| Crystal | Symmetry | System | Method | Specific surface energy [J m-2] |
|---|---|---|---|---|
| NaO2Br(010) surface | P21/c | 5.7 Å film | PBEsol | 0.17 |